{"compound": "diamond (carbon)", "system": "substitutional S atom, charge -1, spin 1/2, about C2v symmetry, nucleus: C with 3 C at 1.44 to 1.54 Å and 1 S at 1.71 Å, 1.71 Å from the atom with the most spin, mean of 2 alike", "method": "PBEsol on HSE06 geometries", "remark": "probably depends on the cell's size", "¹³C Fermi contact term a [MHz]": 4.09, "dipolar part of the ¹³C hyperfine interaction, (A∥ − A_iso)/2 [MHz]": 1.07, "spin-up minus spin-down electron count in the atom's Voronoi cell [electrons]": 0.018}
{"compound": "4H-carborundum", "space_group": "P63mc", "system": "Ta at an interstitial site, 4H polytype, charge +2, spin 1/2, about Cs symmetry, nucleus: C with 4 Si at 1.77 to 1.90 Å, 4.09 Å from the atom with the most spin, mean of 2 alike", "method": "HSE06 hybrid DFT", "¹³C Fermi contact term a [MHz]": 10.7, "dipolar part of the ¹³C hyperfine interaction, (A∥ − A_iso)/2 [MHz]": 1.37, "spin-up minus spin-down electron count in the atom's Voronoi cell [electrons]": 0.010, "s contribution to the site's PAW-sphere spin magnetisation [electrons]": 0.002, "p contribution to the site's PAW-sphere spin magnetisation [electrons]": 0.006}